Computed values

[LDA] Ta-Ag-In compound Ta5AgIn4 in P4/mmm, No. 123: D(E) averaged from about 0.2 eV below to about 0.2 eV above EF = 0.594 states/eV per atom